Calculated properties

r2SCAN predicts that an O atom (bonded to 3 Ga and 1 Zn; 3.33 Å from the defect) at an O vacancy (charge 0; the missing O was bonded to 1 In and 3 Zn; nearest metals In at 1.4 Å, Zn at 1.7 Å, Zn at 2.1 Å, Zn at 2.4 Å and Ga at 3.7 Å) in amorphous InGaZnO4 cooled from the melt at 270 K/ps (remark: not checked against measurements; a learned potential made the glass; with the core hole its sign may differ) has a ΔEB(O 1s, initial state) with respect to the pristine-film O average of 1.23 eV and an initial-state oxygen 1s core-electron binding energy minus that of the same atom without the defect of 0.33 eV.